DFT results

| Formula | Case | Functional | Remark | Average Br nearest-neighbor distance [Å] | Deviation of the bromine position from the ideal site [Å] | Average nearest-neighbor distance of the replaced atom in the undoped crystal [Å] |
|---|---|---|---|---|---|---|
| ZnTe (F-43m) with Br replacing 1.56% of the Te atoms (2.8×10²⁰ cm⁻³) | periodic array of neutral dopants, at the undoped r2SCAN+rVV10 lattice, site symmetry -43m | DFT (r2SCAN) | not checked against measurements | 2.717 | 0.00 | 2.633 |